Within r²SCAN, Sc₃TaRh₄ (P4/mmm) is found to have a bulk modulus B of 142 GPa.
Within r²SCAN, Ta₃NbC (C2/m) is found to have a bulk modulus B of 218 GPa.